Simulation summary

crystal; space group; theory; magnetic moment [μ_B/atom]
Cs3Mg2H7; P21/m; r2SCAN; 0.00